crystal  symmetry  system  functional  result
Hf2WIrO8  Cmmm  -  r2SCAN  lattice constant a 6.643 Å; lattice constant b 6.667 Å; lattice constant c 6.430 Å
CoNi2Al2  -  (001) slab, thickness t ≈ 7 Å (ordered-cell indices), Cu substitution at the outermost Ni sites  BLYP  density of states within about 0.2 eV of the Fermi level 0.425 states/eV per atom; spin polarisation near the Fermi level 22.91 %; largest spin moment on one atom 0.214 μB
La4Cu3S4O4  Fmm2, No. 42  -  HSE06  density of states within about 0.4 eV of the Fermi level 0.332 states/eV per atom
SrYCuS3(0 1 0) surface  P21/m, No. 11  7.7 Å thick layer  r2SCAN  ionization energy 4.9 eV
SnGe  P63mc, No. 186  -  LDA  density of states within about 0.2 eV of the Fermi level 0.050 states/eV per atom
SrPtIn(0 0 1) surface  P213, No. 198  14.0 Å thick layer  HSE06  work function 3.5 eV
Ga4AlP3As2  F222, No. 22  -  HSE06  volume 21 Å³/atom
Cd2SeS  Cmmm, No. 65  -  GAM  energy of mixing from CdSe and CdS in the P42/mnm structure 5.330 meV/atom